The (310) surface of Zr2Co2In (P4/mbm) was studied in r2SCAN, where its work function equals 3.97 eV.
Within r2SCAN, a (111)-oriented surface of NdRuSi2 (P21/m, no. 11) is found to have a work function of 4.04 eV.
Within r2SCAN, a (10-10)-oriented surface of TaMn2Fe6 (R-3, no. 148) is found to have a work function of 4.63 eV.
Within r2SCAN, a (331)-oriented surface of dimanganese phosphide (Fm-3m, no. 225) is found to have a work function of 3.49 eV.
A (021)-oriented surface of Ni13Pt2 (P-1, no. 2) was studied in r2SCAN, where its work function equals 4.72 eV.
The (113) surface of NbMoMn4InSn (P4/mmm) was studied in r2SCAN, where its work function equals 4.19 eV.
Within r2SCAN, the (100) surface of Cr3Ni3C (Fd-3m) is found to have a work function of 3.96 eV.
Within r2SCAN, a (001)-oriented surface of nickel monophosphide (Pbca, no. 61) (spin polarization neglected) is found to have a work function of 5.19 eV.
Within r2SCAN+rVV10, a (100)-oriented surface of In5SnBi3 (P-43m, no. 215) is found to have a work function of 4.26 eV.
The (301) surface of Ni5Zn (Pmmn) was studied in r2SCAN, where its work function equals 4.75 eV.
Within r2SCAN, a (10-11)-oriented surface of IrTeO6 (R-3, no. 148) is found to have a work function of 5.79 eV.
A (213)-oriented surface of PdAu (I41/amd, no. 141) was studied in r2SCAN, where its work function equals 5.26 eV.
Within r2SCAN, a (102)-oriented surface of TiCo2Be (P4/mmm, no. 123) is found to have a work function of 4.48 eV.
A (100)-oriented surface of TaFe2 (Fd-3m, no. 227) was studied in r2SCAN, where its work function equals 4.19 eV.
Within PBEsol, a (201)-oriented surface of Cu2AuSn (Pmmn, no. 59) is found to have a work function of 4.53 eV.
Within r2SCAN, a (111)-oriented surface of Fe2CoIr3 (Cmmm, no. 65) is found to have a work function of 4.77 eV.
The (01-12) surface of Co2Zn (P-3m1) was studied in r2SCAN+rVV10, where its work function equals 4.74 eV.
Within r2SCAN, the (210) surface of PaNiSn (F-43m) is found to have a work function of 3.55 eV.
Within r2SCAN, a (001)-oriented surface of MnRu3 (Pmmn, no. 59) is found to have a work function of 4.60 eV.
Within r2SCAN, a (0001)-oriented surface of Au3Ga4Al2 (P-3m1, no. 164) is found to have a work function of 4.51 eV.
Within r2SCAN, a (110)-oriented surface of TiW2Fe (Fm-3m, no. 225) is found to have a work function of 4.65 eV.
Within r2SCAN, a (10-12)-oriented surface of Ta4MnC3 (P63/mmc, no. 194) is found to have a work function of 3.78 eV.
A (100)-oriented surface of Zr4TaWTc4C5 (Pmmn, no. 59) was studied in r2SCAN, where its work function equals 4.11 eV.
Within r2SCAN, the (10-11) surface of Ti2AlN (P63/mmc) is found to have a work function of 4.16 eV.
A (110)-oriented surface of Mn2Al5 (P4/mbm, no. 127) was studied in r2SCAN, where its work function equals 4.31 eV.
The (021) surface of Ti4MnInGaAl (Pmmm) was studied in r2SCAN, where its work function equals 4.36 eV.
The (210) surface of Nb3Al (P42/n) was studied in r2SCAN, where its work function equals 3.99 eV.
Within r2SCAN, a (20-1)-oriented surface of MnFeB (C2/m, no. 12) is found to have a work function of 4.61 eV.
A (110)-oriented surface of ordered Mg0.5Zn0.5Mn (Fm-3m, no. 225) was studied in r2SCAN, where its work function equals 4.12 eV.
Within r2SCAN, a (11-23)-oriented surface of Ta3O (R-3c, no. 167) is found to have a work function of 4.29 eV.
Within r2SCAN, a (001)-oriented surface of ThCo (I41/amd, no. 141) (spin polarization neglected) is found to have a work function of 2.66 eV.
A (01-12)-oriented surface of V3Mn2C4 (P-3m1, no. 164) was studied in r2SCAN, where its work function equals 4.06 eV.